formula, case, method, remark, result
amorphous In-Ga-Zn oxide (In:Ga:Zn = 2:2:1), "O atom (bonded to 1 In, 2 Ga and 1 Zn at 1.85 to 2.37 Å), defect-free, quenched sample 7", r2SCAN with semicore states, "such values missed their lab check; a learned potential made the glass; the sign means little, as η is near 1", ¹⁷O C_Q 3.47 MHz
"InGaZnO4 (amorphous, low density, 4.75 g/cm³)", "O atom (bonded to 3 In at 2.09 to 2.14 Å), defect-free, quenched sample 8", HSE06 on r2SCAN geometries, such values missed their lab check; a learned potential made the glass, ¹⁷O C_Q 5.83 MHz
amorphous form of In2O3, "O atom (bonded to 4 In; 3.85 Å from the defect) at interstitial H (charge -1; as a hydroxyl; nearest metals In at 2.5 Å, In at 2.5 Å, In at 2.6 Å, In at 2.8 Å and In at 2.8 Å)", r²SCAN, "such values missed their lab check; a learned potential made the glass; it may ionize in a larger cell; metals trap two of the electrons, and in HSE06 such forms are almost never as stable as charge +1; includes a lasting rearrangement of the glass", ¹⁷O C_Q 2.66 MHz; asymmetry parameter of the nuclear quadrupole interaction 0.79
amorphous In-Zn oxide (In:Zn = 1:3), "O atom (bonded to 4 Zn at 1.90 to 2.05 Å), defect-free, quenched sample 1", r²SCAN, such values missed their lab check; a learned potential made the glass, ¹⁷O C_Q -1.01 MHz; asymmetry parameter of the nuclear quadrupole interaction 0.80
amorphous In-Ga-Zn-O (In:Ga:Zn = 2:1:2), "O atom (bonded to 3 In and 1 Zn at 1.92 to 2.27 Å), defect-free, quenched sample 4", r²SCAN, such values missed their lab check; a learned potential made the glass, ¹⁷O C_Q 1.33 MHz; asymmetry parameter of the nuclear quadrupole interaction 0.46
amorphous form of Ga2O3, "O atom (bonded to 3 Ga; 2.89 Å from the defect) at an O vacancy holding one H (charge -1; as H on metal; the missing O was bonded to 3 Ga; nearest metals Ga at 1.5 Å, Ga at 1.7 Å, Ga at 2.2 Å, Ga at 2.9 Å and Ga at 3.4 Å)", LAK on r2SCAN geometries, "such values missed their lab check; a learned potential made the glass; metals trap two of the electrons, and in HSE06 such forms are almost never as stable as charge +1; includes a lasting rearrangement of the glass", ¹⁷O C_Q 4.46 MHz
amorphous In-Ga-Zn-O (In:Ga:Zn = 1:3:6), "O atom (bonded to 1 Ga and 2 Zn at 1.81 to 2.01 Å), defect-free, quenched sample 4", r²SCAN, "such values missed their lab check; a learned potential made the glass; the sign means little, as η is near 1", ¹⁷O C_Q -4.88 MHz; asymmetry parameter of the nuclear quadrupole interaction 0.92
amorphous In-Ga-Zn-O (In:Ga:Zn = 10:1:1), "O atom (bonded to 4 In; 3.34 Å from the defect) at interstitial H (charge -1; as H on metal; nearest metals In at 1.8 Å, In at 2.1 Å, In at 2.8 Å, In at 2.8 Å and In at 2.8 Å)", LAK on r2SCAN geometries, such values missed their lab check; a learned potential made the glass; usually not the lowest form at this charge, ¹⁷O C_Q 0.99 MHz